| Crystal | Case | Method | Energy relative to the main interface site (in place of Si, in the interior of Si) [eV] | Energy relative to the main interface site (in place of Si, in the sixth atomic layer of Si) [eV] | Energy relative to the main interface site (in place of Si, in the third atomic layer of Si) [eV] | Energy relative to the main interface site (in place of Si, in the second atomic layer of Si) [eV] | Energy relative to the main interface site (in place of Si, in the first atomic layer of Si) [eV] | Energy relative to the main interface site (in place of Ge, in the second atomic layer of Ge) [eV] |
|---|---|---|---|---|---|---|---|---|
| Pb incorporated on Ge or Si sites at the boundary between the Ge layer and the underlying Si(111) | 1.95×10¹⁴ per cm² | r²SCAN | 0.08 | 0.08 | 0.07 | 0.09 | 0.00 | 0.10 |